First-principles data

At the r²SCAN level, LuAg(CO3)2 (space group C2/c) shows a me* of 0.80 m_0.